Crystal & Space group & Case & Theory & Remark & Electron affinity χ [eV] \\
\hline
α-ThCl4 & - & (100) facet, 6.4 Å film & GGA-PBEsol & doubtful: the cells may differ in a second way, such as a distortion that only some of them made, so their differences needn't come from the stated change & 3.94 \\
orthorhombic Rb2PdF3Cl & Amm2, No. 38 & (110) facet, 3.5 Å film & r2SCAN+SOC & - & 2.73 \\
monoclinic Sn5S6 & C2/m, No. 12 & (010) facet, 16.9 Å film & r²SCAN & - & 4.60 \\
orthorhombic Ga5NPAs3 & Imm2, No. 44 & (100) facet, 7.6 Å film & GGA-PBEsol & - & 4.61 \\